Simulation summary

an O vacancy with added H near the interface of monoclinic HfO2(001) on amorphous SiO2 (1.5 Å into the monoclinic HfO2 from interface 1) was studied in DFT (r2SCAN) (remark: one site in one model; a metastable level in HSE06; the same calculation in HSE06 missed its lab check), where its trap energy above the monoclinic HfO2 valence band, +1/0 transition equals 3.96 eV.